According to LDA, AuLuGe (No. 186) has an average DOS within approximately ±0.4 eV of the Fermi level of 0.159 states/eV per atom.
According to PBE, ZrHf2CBN (No. 6) (1/1 superlattice) has an average DOS within approximately ±0.4 eV of the Fermi level of 0.182 states/eV per atom.
At the RPBE level, NiMnSi (No. 194) shows an average DOS within approximately ±0.4 eV of the Fermi level of 0.659 states/eV per atom, an electron spin polarization in an energy window around E_F of -16.65 % and a max. atomic spin moment m_s of 2.284 Bohr magnetons.
According to r2SCAN, Zr2TiHfN4 (No. 187) (1/1 superlattice) has an average DOS within approximately ±0.4 eV of the Fermi level of 0.290 states/eV per atom.
According to LDA, Co2WMoTa4 (No. 123) (1/1 superlattice) has an average DOS within approximately ±0.4 eV of the Fermi level of 0.808 states/eV per atom, an electron spin polarization in an energy window around E_F of 12.99 % and a max. atomic spin moment m_s of 0.830 Bohr magnetons.
At the SCAN level, NbHfCN (No. 160) (2/2 superlattice) shows an average DOS within approximately ±0.4 eV of the Fermi level of 0.305 states/eV per atom.
At the r2SCAN level, NiPtGe2 (No. 31) shows an average DOS within approximately ±0.4 eV of the Fermi level of 0.288 states/eV per atom.
According to PBEsol, NiRuSi4 (P4/nmm) (2 + 2 superlattice) has an average DOS within approximately ±0.4 eV of the Fermi level of 0.358 states/eV per atom.
According to PBEsol, SnZrSe2S2 (No. 35) (2/2 superlattice) has an average DOS within approximately ±0.4 eV of the Fermi level of 0.216 states/eV per atom.
According to LAK, Ta2Zr2C2PN (No. 123) (2/2 superlattice) has an average DOS within approximately ±0.4 eV of the Fermi level of 0.320 states/eV per atom.
According to PW91, CrMoN2 (P63/mmc) has an average DOS within approximately ±0.4 eV of the Fermi level of 0.594 states/eV per atom.
At the LDA level, SnFe3Mn3Ge (No. 156) (2/2 superlattice) shows an average DOS within approximately ±0.4 eV of the Fermi level of 1.034 states/eV per atom, an electron spin polarization in an energy window around E_F of 8.86 % and a max. atomic spin moment m_s of 1.814 Bohr magnetons.
At the PBEsol level, TlRbYb2S2Se2 (No. 160) (1/1 superlattice) shows an average DOS within approximately ±0.4 eV of the Fermi level of 1.337 states/eV per atom.
According to PBE, molybdenum mononitride (No. 194) has an average DOS within approximately ±0.4 eV of the Fermi level of 0.400 states/eV per atom.
According to LDA, PdNiPt2Ge4 (No. 6) (1/1 superlattice) has an average DOS within approximately ±0.4 eV of the Fermi level of 0.284 states/eV per atom.
At the vdW-DF-cx level, HfTiN (Pmn21) shows an average DOS within approximately ±0.4 eV of the Fermi level of 0.498 states/eV per atom.
According to LDA, NbWSe2S2 (P3m1) (2 + 2 superlattice) (remark: doubtful) has an average DOS within approximately ±0.4 eV of the Fermi level of 0.386 states/eV per atom.
At the PBE level, PdPtTe4 (No. 10) shows an average DOS within approximately ±0.4 eV of the Fermi level of 0.430 states/eV per atom.
According to LDA, Ga2V4PN (No. 187) (2/2 superlattice) has an average DOS within approximately ±0.4 eV of the Fermi level of 0.831 states/eV per atom.
At the RPBE level, Heusler Co2MnTi (Fm-3m) shows an average DOS within approximately ±0.4 eV of the Fermi level of 0.538 states/eV per atom, an electron spin polarization in an energy window around E_F of 53.91 % and a max. atomic spin moment m_s of 3.082 Bohr magnetons.
According to MS2, Ni2Co2Si3Ge (No. 1) (2/2 superlattice) has an average DOS within approximately ±0.4 eV of the Fermi level of 0.286 states/eV per atom.
At the MS2 level, NbTi5 (No. 8) shows an average DOS within approximately ±0.4 eV of the Fermi level of 1.274 states/eV per atom.
At the PBEsol level, AuAg (No. 156) (4/4 superlattice) (remark: doubtful) shows an average DOS within approximately ±0.4 eV of the Fermi level of 0.278 states/eV per atom.
According to PBE, ZrSc2As2SeS (No. 25) (2/2 superlattice) has an average DOS within approximately ±0.4 eV of the Fermi level of 0.376 states/eV per atom.